Calculations on SiH3SiH2 on NiSi(111) (Ni/Si termination) precovered by 1-dimethylamino-2-propoxide at 1.9 per nm² (1.54 nm² cell, dmap: 1-dimethylamino-2-propoxide) with rev-vdW-DF2 (remark: this method missed its lab check on clean surfaces; the layer has a lower arrangement that the search missed; the clean surface's cell may differ in width) yield a change in adsorption energy from the clean surface (positive if weaker) of 0.20 eV.
With optB88-vdW//rev-vdW-DF2, we obtain for CH3CH(CH3)OH adsorbed on Ru(0001) precovered with 1.3 dmpd per nm² (1.59 nm² cell, dmpd: 2,4-dimethylpentadienyl) (remark: the same calculation in rev-vdW-DF2 missed its lab check on clean surfaces; the clean surface's cell may differ in width) a change in adsorption energy from the clean surface (positive if weaker) of 0.10 eV.
Calculations on AlCl3 adsorbed on Al/Rh-terminated RhAl(110) precovered with 3.0 PF3 per nm² (1.01 nm² cell) with r²SCAN+rVV10//rev-vdW-DF2 (remark: the same calculation in rev-vdW-DF2 missed its lab check on clean surfaces; it may split as it lands) yield a change in adsorption energy from the clean surface (positive if weaker) of -0.02 eV.
With r²SCAN+rVV10//rev-vdW-DF2, we obtain for CH3CH2OH adsorbed on Mo(110) precovered with 1.1 PhMe per nm² (1.75 nm² surface supercell) (remark: the same calculation in rev-vdW-DF2 missed its lab check on clean surfaces; the clean surface's cell may differ in width) a change in adsorption energy from the clean surface (positive if weaker) of 0.13 eV.
Calculations on CH3OH(ad) on an Ir(111) slab preloaded with 1.9 acac ligands per nm² (1.61 nm² cell, acac: acetylacetonate) with r²SCAN+rVV10//rev-vdW-DF2 (remark: the same calculation in rev-vdW-DF2 missed its lab check on clean surfaces; the clean surface's cell may differ in width) yield a change in adsorption energy from the clean surface (positive if weaker) of -0.12 eV.
With rev-vdW-DF2, we obtain for SiHI2 adsorbed on the Si-terminated NbSi2(10-12) surface precovered with 13.7 Si atoms/nm² (1.53 nm² surface supercell) (remark: this method missed its lab check on clean surfaces; an adsorbed state may be short-lived; the layer has a lower arrangement that the search missed) a change in adsorption energy from the clean surface (positive if weaker) of 0.14 eV.
With optB88-vdW//rev-vdW-DF2, we obtain for SiH3/RhSi(011) (MnP-type, b < a < c setting, Si-terminated) with 15.2 Si/nm² preadsorbed (1.58 nm² surface supercell) (remark: the same calculation in rev-vdW-DF2 missed its lab check on clean surfaces; an adsorbed state may be short-lived) a change in adsorption energy from the clean surface (positive if weaker) of 0.30 eV.
With optB88-vdW//rev-vdW-DF2, we obtain for adsorbed CoCl2 on CoAl(110) (mixed Al/Co termination, CH3CH(CH2)CH3 precoverage 3.3 nm⁻²) (0.91 nm² surface supercell) (remark: the same calculation in rev-vdW-DF2 missed its lab check on clean surfaces; it may split as it lands) a change in adsorption energy from the clean surface (positive if weaker) of -0.07 eV.